Simulation summary

cadmium cyanamide [R3̄m, no. 166] was studied in derived from r2SCAN and from AFQMC on cohesion (with the RPA's size correction), where its cohesive energy per volume by AFQMC equals 0.342 eV/Å³.
Within r2SCAN, Ru2FeSi [R-3m] is found to have a shear modulus of 136 GPa and a Young's modulus of 346 GPa.
Within r2SCAN, Cr₃B₂ [P4/mbm, no. 127] (treated as non-magnetic) is found to have a volume of 8.8 Å³ per atom.
the ZrTaN₃ (110) surface [Pnma, no. 62] was studied in r2SCAN, where its surface energy equals 0.83 J/m².